First-principles data

rhombohedral Ba2NCl (R-3m)
functional: r2SCAN+rVV10
formation energy: -1.66 eV/atom